First-principles data

- F-bearing a-HfO2 in a rearranged geometry after 1:2 exchange of O for F at 3.3 O sites/nm², 1.20 nm² cell: r2SCAN+rVV10 (remark: a rebuilt layer, which a real surface needn't reach; from a provisional projection; one patch of a glass that a learned potential made; the slab may be too thin) bond-averaged F-Hf ICOHP for added F atoms with Hf coordination number 1 -7.30 eV, mean F-Hf bond order (ICOBI) for added F bonded to 1 Hf 0.86